* Ge(100)-(2×1), with one H on each dimer atom, etch step F2(g) → 2 F (together on a further Ge), with the surface's Ge-Ge parted (the first reaction of F2 near the Ge-Ge dimer bond of (*Ge)2(*GeH)GeF), 1.28 nm² cell: r²SCAN+rVV10 (remark: this method missed its lab check on barriers; another bond may react more easily; no saddle was found) forward barrier from the starting geometry of the path 0.00 eV
* hydroxylated (101) face of α-cristobalite (SiO2) bearing 4.9 Q³ silanols per nm², etch step (*CH2)2(*O)SiF + HF(g) + H2O(g) → (*CH2)2SiF2 + *OH + H2O(g) (HF breaking the Si-O back bond, with H2O as the proton's relay; CH2 in place of two of the site's O neighbours), 1.63 nm² cell: HSE06-D3(BJ)//r²SCAN+rVV10 with a CCSD(T) cluster correction (remark: r2SCAN+rVV10 missed its lab check on barriers; a higher saddle may lie on the way; a lower path may exist; the saddle covers only a later part of the step) activation energy from the adsorbed state 2.51 eV, ETS (relative to separated reactants) 1.30 eV